- amorphous InGaZnO₄ (a-InGaZnO₄), O atom (bonded to 1 In, 1 Ga and 2 Zn at 1.89 to 2.15 Å), defect-free, melt-quenched sample 6: r2SCAN with semicore states (remark: such values missed their lab check; a learned potential made the glass) NQCC C_Q for ¹⁷O 3.64 MHz